DFT results

[r2SCAN meta-GGA] tetragonal Ru3Al2Sn [No. 123]: unscreened plasma energy of free electrons = 6.50 eV, least unscreened plasma energy over polarisations = 6.20 eV, lowest plasmon = 21.51 eV, sunlight absorbed by an opaque piece = 43 %, daylight through a 10 nm film = 38 %, width of hyperbolic range = 0.00 eV
[r2SCAN meta-GGA] orthorhombic PdPt3Ge2 [No. 26]: unscreened plasma energy of free electrons = 3.82 eV, least unscreened plasma energy over polarisations = 2.81 eV, lowest plasmon = 17.52 eV, plasmonic quality −ε1/ε2 at 633 nm = 0.01, sunlight absorbed by an opaque piece = 44 %, daylight through a 10 nm film = 22 %
[r2SCAN meta-GGA] orthorhombic La2Ir5Zn5 [No. 47]: unscreened plasma energy of free electrons = 4.48 eV, least unscreened plasma energy over polarisations = 2.95 eV, lowest plasmon = 13.85 eV, plasmonic quality −ε1/ε2 at 633 nm = 0.44, sunlight absorbed by an opaque piece = 37 %, daylight through a 10 nm film = 28 %
[r2SCAN meta-GGA] Zn7Al5 [C2/m]: unscreened plasma energy of free electrons = 7.57 eV, least unscreened plasma energy over polarisations = 6.61 eV, lowest plasmon = 13.73 eV, plasmonic quality −ε1/ε2 at 633 nm = 1.7, sunlight absorbed by an opaque piece = 13 %, daylight through a 10 nm film = 10 %
[r2SCAN meta-GGA] monoclinic Sc4Ni2AlGe4 [No. 12]: unscreened plasma energy of free electrons = 2.23 eV, least unscreened plasma energy over polarisations = 1.54 eV, lowest plasmon = 16.72 eV, sunlight absorbed by an opaque piece = 48 %, daylight through a 10 nm film = 23 %, width of hyperbolic range = 0.00 eV
[r2SCAN+rVV10] hexagonal AuPbSb [No. 186]: unscreened plasma energy of free electrons = 3.52 eV, lowest plasmon = 12.69 eV, plasmonic quality −ε1/ε2 at 633 nm = 0.18, sunlight absorbed by an opaque piece = 38 %, daylight through a 10 nm film = 16 %, width of hyperbolic range = 0.00 eV
[r2SCAN meta-GGA] tetragonal YSn2Ge [No. 123]: unscreened plasma energy of free electrons = 7.48 eV, least unscreened plasma energy over polarisations = 7.28 eV, lowest plasmon = 14.48 eV, plasmonic quality −ε1/ε2 at 633 nm = 0.72, sunlight absorbed by an opaque piece = 23 %, daylight through a 10 nm film = 16 %
[r2SCAN meta-GGA] orthorhombic Mg5Pd2Sn2 [No. 64]: unscreened plasma energy of free electrons = 5.18 eV, least unscreened plasma energy over polarisations = 3.62 eV, lowest plasmon = 10.78 eV, plasmonic quality −ε1/ε2 at 633 nm = 1.1, sunlight absorbed by an opaque piece = 25 %, daylight through a 10 nm film = 25 %
[r2SCAN meta-GGA] tetragonal ScZr3Pd12 [No. 123]: unscreened plasma energy of free electrons = 3.15 eV, least unscreened plasma energy over polarisations = 2.81 eV, lowest plasmon = 9.30 eV, interband onset = 0.50 eV, sunlight absorbed by an opaque piece = 44 %, daylight through a 10 nm film = 7 %
[r2SCAN meta-GGA] orthorhombic Ca3Pd3Cu [No. 63]: unscreened plasma energy of free electrons = 3.76 eV, least unscreened plasma energy over polarisations = 3.60 eV, lowest plasmon = 9.25 eV, plasmonic quality −ε1/ε2 at 633 nm = 0.34, sunlight absorbed by an opaque piece = 42 %, daylight through a 10 nm film = 40 %
[r2SCAN meta-GGA] Au3In2Sn [P21/m]: unscreened plasma energy of free electrons = 6.66 eV, least unscreened plasma energy over polarisations = 6.10 eV, lowest plasmon = 10.64 eV, plasmonic quality −ε1/ε2 at 633 nm = 1.6, sunlight absorbed by an opaque piece = 15 %, daylight through a 10 nm film = 20 %
[r2SCAN meta-GGA] hexagonal Ti3Nb [No. 194]: unscreened plasma energy of free electrons = 4.14 eV, least unscreened plasma energy over polarisations = 4.03 eV, lowest plasmon = 9.91 eV, plasmonic quality −ε1/ε2 at 633 nm = 0.02, sunlight absorbed by an opaque piece = 37 %, daylight through a 10 nm film = 16 %